1. BiGaMg [F-43m]: HSEsol calculated band gap 0.34 eV
2. In3Ga2P2Sb3 [C2], -0.8% biaxial strain in the (010) plane: HISS volume 27.7 Å³ per atom
3. SnIn5 [C2]: DFT-PBEsol volume 25.8 Å³ per atom
4. ZrSc4N4 [I4/m]: DFT-PBEsol elastic constant C33 352.7 GPa, elastic constant C44 122.6 GPa, Poisson's ratio (Hill average) 0.212, longitudinal speed of sound in a polycrystal 8.542 km/s, transverse speed of sound in a polycrystal 5.162 km/s, elastic Debye temperature 729.3 K
5. TiAg2 [Cmcm], on the lattice of TiCu2: OFR2 density of states within about 0.2 eV of the Fermi level 0.475 states/eV per atom
6. LiRbGeF6 [P312]: HSE06+BSE binding energy of the lowest direct exciton 3.158 eV, energy of the lowest bright exciton 6.490 eV, refractive index at 589 nm with excitons 1.445
7. In3AgIrTi3 [P-6]: DFT (LDA) (remark: doubtful: the average over energy may be far from the value at the Fermi level itself, and can even change the other way) density of states within about 0.2 eV of the Fermi level 0.804 states/eV per atom
8. GaInAsP [P-4m2], ε = +1.5% along [001], all other strain components zero: GFN1-xTB (tight binding) lowest optical phonon at the zone centre (negative if imaginary) 35.31 cm⁻¹